First-principles data

(505̄2) twin GB in TaN (WC prototype) | DFT-r2SCAN (remark: a lower structure may exist) | closest N-N approach 2.65 Å | minimum N-Ta distance 2.01 Å | closest Ta-Ta approach 2.67 Å
Σ3 (111)[1-10] symmetric tilt grain boundary in rock-salt TiN | DFT-r2SCAN | closest N-N approach 2.59 Å | minimum N-Ti distance 2.10 Å | closest Ti-Ti approach 2.97 Å